With HSE12, we obtain for CuLaPb (#186) (at the lattice parameters of DyCuPb) a density of states within about 0.2 eV of the Fermi level of 0.110 states/eV per atom.
With LDA, we obtain for U2N3 (P-3m1) a density of states within about 0.2 eV of the Fermi level of 1.348 states/eV per atom, a spin polarisation near the Fermi level of 43.06 % and a largest spin moment on one atom of 0.942 μB.
With PBEsol, we obtain for AlPd7 (#139) (under biaxial strain of -0.8% in the (001) plane) a density of states within about 0.2 eV of the Fermi level of 1.107 states/eV per atom and a mean in-plane stress, positive in tension of -1.492 GPa.
With r2SCAN, we obtain for Ta5Al (C2/m) a density of states within about 0.2 eV of the Fermi level of 0.733 states/eV per atom, a shear modulus (Hill average) of 63.16 GPa, a Young's modulus (Hill average) of 170.4 GPa, a Poisson's ratio (Hill average) of 0.349, a longitudinal speed of sound in a polycrystal of 4.329 km/s and a transverse speed of sound in a polycrystal of 2.086 km/s.